When MoCoB [Pnma, No. 62] (r2SCAN structure, axes b < a < c) is calculated with HSE06, the ballistic conductance per area (across the (111) plane) is 0.241 ×10¹⁵ S/m².
We ran PBEsol on CaPtIn [Pnma, No. 62] (r2SCAN structure, axes b < a < c) and found that its ballistic conductance per area (across the (111) plane) is 0.512 ×10¹⁵ S/m².